{"compound": "ZnInPS", "space_group": "R3m", "system": "(11-20) surface, 16.0 Å film", "method": "HISS", "calculated band gap [eV]": 2.51}
{"compound": "LiSrBi", "space_group": "No. 129", "system": "(100) surface plane, film 4.8 angstroms in thickness", "method": "PBEsol+D3(BJ)", "ionization potential [eV]": 3.02}
{"compound": "TaIr2Co", "space_group": "Ama2", "method": "BLYP", "calculated band gap [eV]": 0.00}
{"compound": "Y₂ScTi₃Pt₃", "space_group": "No. 38", "method": "mBEEF", "remark": "doubtful: it includes the strain energy of another functional's geometry", "energy of mixing from ScTiPt and YTiPt in the P-62m structure [meV/atom]": 3.540}
{"compound": "Si", "space_group": "Ia-3", "system": "neutral O interstitial, 32-atom cell", "method": "DFT (r2SCAN)", "calculated gap between filled and empty levels [eV]": 0.000}
{"compound": "BaPdRhGe₂", "space_group": "No. 119", "system": "neutral germanium-on-rhodium antisite defect, periodic cell with 25 atoms", "method": "vdW-DF2", "density of states within about 0.4 eV of the Fermi level [states/eV per atom]": 0.529}
{"compound": "spinel ZnV₂O₄", "system": "copper atom occupying a vanadium lattice site, 1-in-8 replacement", "method": "BEEF-vdW", "remark": "not the ground state", "density of states within about 0.4 eV of the Fermi level [states/eV per atom]": 0.548, "spin polarisation near the Fermi level [%]": 93.95, "net spin moment of the cell [μB]": 12, "largest spin moment on one atom [μB]": 1.751}
{"compound": "MgCu₄P₂", "space_group": "No. 136", "system": "(001) surface plane, film 9.3 angstroms in thickness", "method": "HSEsol", "remark": "doubtful: it includes the strain energy of another functional's geometry", "surface energy [J/m2]": 1.04}